1. ZnTiN2 (P2_1): derived from HSE06, and from the study of doping limits (r2SCAN+rVV10, against HSE06's band edges) energy span from the hole-doping limit to the electron-doping limit 0.67 eV
2. MgGeP2 (I-42d): derived from HSE06, and from the study of doping limits (r2SCAN, against HSE06's band edges) energy span from the hole-doping limit to the electron-doping limit 1.53 eV
3. InAl2P3 (Cc): derived from HSE06, and from the study of doping limits (r2SCAN, against HSE06's band edges) energy span from the hole-doping limit to the electron-doping limit 2.90 eV
4. ordered Mg0.5Zn0.5GaAlTeSe3 (C2): derived from HSE06, and from the study of doping limits (r2SCAN+rVV10, against HSE06's band edges) energy span from the hole-doping limit to the electron-doping limit 0.84 eV
5. GeSb2Te4 (R3m): derived from HSE06, and from the study of doping limits (r2SCAN+rVV10, against HSE06's band edges) energy span from the hole-doping limit to the electron-doping limit -0.08 eV
6. AgCuGa2Te2Se2 (C2): derived from HSE06, and from the study of doping limits (r2SCAN+rVV10, against HSE06's band edges) energy span from the hole-doping limit to the electron-doping limit 0.73 eV
7. AgMg2GaSe4 (Pmn2_1): derived from HSE06, and from the study of doping limits (r2SCAN+rVV10, against HSE06's band edges) energy span from the hole-doping limit to the electron-doping limit 1.21 eV
8. Mg3Si2Te6 (P-31c): derived from HSE06, and from the study of doping limits (r2SCAN, against HSE06's band edges) energy span from the hole-doping limit to the electron-doping limit 0.75 eV
9. GaAl3Te5 (R32): derived from HSE06, and from the study of doping limits (r2SCAN+rVV10, against HSE06's band edges) energy span from the hole-doping limit to the electron-doping limit 0.05 eV
10. NbS3-I (P-1): derived from HSE06, and from the study of doping limits (r2SCAN+rVV10, against HSE06's band edges) energy span from the hole-doping limit to the electron-doping limit 1.40 eV
11. CuAlSiSe4 (I-4): derived from HSE06, and from the study of doping limits (r2SCAN+rVV10, against HSE06's band edges) energy span from the hole-doping limit to the electron-doping limit 1.20 eV
12. HgGaSbTe (R3m): derived from HSE06, and from the study of doping limits (r2SCAN+rVV10, against HSE06's band edges) energy span from the hole-doping limit to the electron-doping limit 0.39 eV
13. Cs2BaSrSi2Te6 (C2): derived from HSE06, and from the study of doping limits (r2SCAN, against HSE06's band edges) energy span from the hole-doping limit to the electron-doping limit 0.67 eV
14. Mg3Ga4Al2Te12 (C2): derived from HSE06, and from the study of doping limits (r2SCAN, against HSE06's band edges) energy span from the hole-doping limit to the electron-doping limit 0.88 eV
15. defect chalcopyrite CdAl2Te4 (I-4): derived from HSE06, and from the study of doping limits (r2SCAN+rVV10, against HSE06's band edges) energy span from the hole-doping limit to the electron-doping limit 1.57 eV
16. Li2Mg3BeIn2Te8 (C2): derived from HSE06, and from the study of doping limits (r2SCAN+rVV10, against HSE06's band edges) energy span from the hole-doping limit to the electron-doping limit 0.55 eV
17. CaSb3S3Br5 (Pm): derived from HSE06, and from the study of doping limits (r2SCAN+rVV10, against HSE06's band edges) energy span from the hole-doping limit to the electron-doping limit 0.32 eV
18. Li2Mg3SnP4 (I-42m): derived from HSE06, and from the study of doping limits (r2SCAN, against HSE06's band edges) energy span from the hole-doping limit to the electron-doping limit 0.53 eV
19. Mg3HgSe4 (Pmn21): derived from HSE06, and from the study of doping limits (r2SCAN+rVV10, against HSE06's band edges) energy span from the hole-doping limit to the electron-doping limit 2.20 eV
20. CuGa3TeS4 (P1): derived from HSE06, and from the study of doping limits (r2SCAN, against HSE06's band edges) energy span from the hole-doping limit to the electron-doping limit 0.98 eV
21. LiP3H2 (Cc): derived from HSE06, and from the study of doping limits (r2SCAN, against HSE06's band edges) energy span from the hole-doping limit to the electron-doping limit 1.54 eV
22. HfGeSe3 (Pnma): derived from HSE06, and from the study of doping limits (r2SCAN+rVV10, against HSE06's band edges) energy span from the hole-doping limit to the electron-doping limit 1.28 eV
23. MgAl4SiAs6 (I-42d): derived from HSE06, and from the study of doping limits (r2SCAN, against HSE06's band edges) energy span from the hole-doping limit to the electron-doping limit 0.42 eV
24. Mg5Al2Te8 (I-4m2): derived from HSE06, and from the study of doping limits (r2SCAN+rVV10, against HSE06's band edges) energy span from the hole-doping limit to the electron-doping limit 1.10 eV